CoMn (R-3m)
functional: DFT-PBEsol
remark: doubtful
lattice parameter a: 2.413 angstrom
c-axis length: 11.96 angstrom
mass density: 9.403 g/cc
average nearest-neighbor distance: 2.413 angstrom
minimum first-shell distance around Co: 2.413 angstrom
maximum first-shell Co–neighbour separation r<sub>max</sub>: 2.432 angstrom

Ti<sub>8</sub>BiO<sub>7</sub> (No. 65)
functional: DFT-PBE
theoretical energy gap: 0.00 eV

Y3AlP4 (Pm-3m)
functional: DFT-PBEsol
K<sub>0</sub>: 88 GPa

Ca<sub>2</sub>LaMn<sub>4</sub>O<sub>8</sub> (No. 38)
functional: PBE+U
largest on-site spin moment: 4.360 Bohr magnetons